Simulation summary

crystal & symmetry & theory & result \\
\hline
LiAgSrCl4 & Imma & r²SCAN+rVV10 & first-neighbor distance r(Ag–Cl) 2.53 Å; first-neighbor distance r(Li–Cl) 2.62 Å; first-neighbor distance r(Sr–Cl) 2.85 Å \\
Zr2Ni4GaSb & P-3m1 & r2SCAN meta-GGA & stiffness matrix element C11 276 GPa; stiffness matrix element C12 130 GPa; stiffness matrix element C13 105 GPa; stiffness matrix element C33 233 GPa; stiffness matrix element C44 74.7 GPa; stiffness matrix element C14 -7.6 GPa \\
ZrPdZn2 & Pmmn & r2SCAN meta-GGA & computed energy gap 0.00 eV \\
Cs2KSbCl6 & P21/c & r²SCAN+rVV10 & average Cs Bader charge 0.88 e; average K Bader charge 0.85 e; average Sb Bader charge 1.72 e; average Cl Bader charge -0.72 e \\
Ce2H4S & R-3m & r2SCAN meta-GGA & electron density-of-states effective mass 6.9 mₑ; effective density of states at the conduction band edge at 300 K 4.5e+20 cm^-3; energy offset of the next same-spin conduction band 0.03 eV; energy offset to the CBM of the other spin channel 0.34 eV; hole mass 9.6 mₑ; density of states effective mass of holes 6.2 mₑ \\
LiScPuCl6 & P-31c & r²SCAN+U & magnetic moment 0.67 μB per atom \\
Ni3Bi2 & Ibam & r2SCAN meta-GGA & ε_2^inter(0.5 eV) 63; ε_2^inter(0.75 eV) 41; ε_2^inter(1 eV) 31; ε_2^inter(1.25 eV) 23; ε_2^inter(1.5 eV) 20; ε_2^inter(2 eV) 16 \\
C3H16Cd2N2O14S3 & P-1 & r²SCAN+rVV10 & stiffness matrix element C24 3.9 GPa; stiffness matrix element C25 -2.0 GPa; stiffness matrix element C26 -1.9 GPa; stiffness matrix element C34 5.5 GPa; stiffness matrix element C35 -6.3 GPa; stiffness matrix element C36 -7.9 GPa \\
Sc2Pt4GaAl & P4/mmm & r2SCAN meta-GGA & real part of the dielectric function at 633 nm -9.0; ε″(633 nm) 5.5 \\
Co3MnO8 & P63mc & r²SCAN+U & E_f -1.07 eV atom⁻¹ \\
Sr2Ag5Zn12 & R-3m & r2SCAN meta-GGA & first-neighbor distance r(Ag–Zn) 2.63 Å; first-neighbor distance r(Zn–Zn) 2.65 Å; first-neighbor distance r(Ag–Ag) 2.74 Å; first-neighbor distance r(Sr–Ag) 3.20 Å \\
CaLa3Y2Se6 & C2/m & r²SCAN+rVV10 & number of electrons in occupied 5d states per La atom 2.2; number of electrons in occupied 4f states per La atom 0.2; occupied La 4f band centre relative to E_F -2.42 eV; number of electrons in occupied 4d states per Y atom 2.1; number of electrons in occupied 4p states per Se atom 4.6; occupied Se 4p band centre relative to E_F -4.68 eV \\